Calculated properties

crystal; symmetry; system; theory; remark; calculated energy gap [eV]
RuCoYGe2; No. 119; -; HSE06; -; 0.00
NiPd2Fe8Mn; No. 25; uniaxial ε_[001] = +2.4%, ε⊥ = 0; PBEsol; doubtful; 0.00